Simulation summary

Lu4C3 (I-43d)
functional: PET-OMat-S (machine-learned potential)
second-order elastic constant C11: 67.62 GPa
second-order elastic constant C12: 118.1 GPa
second-order elastic constant C44: 49.35 GPa
maximum phonon frequency at Γ (simulation cell): 535.7 cm⁻¹

YSc2ZrSb2 (I4mm), (100) facet, t_film = 6.2 Å
functional: SCAN+rVV10
density of states N(E) averaged over approximately E_F ± 0.2 eV: 1.003 states/eV per atom

neptunium monosulfide (Fm-3m), (001) facet, t_film = 13.5 Å
functional: PBEsol+D4
surface energy: 1.5 J/m²

U4SbPN4 (Cmmm)
functional: rVV10
density of states N(E) averaged over approximately E_F ± 0.4 eV: 1.381 states/eV per atom
spin polarization near E_F: 91.23 %
maximum local spin moment: 1.251 Bohr magnetons
mixing energy relative to U2SbN2 and U2PN2 in the I4/mmm structure: 24.45 meV atom⁻¹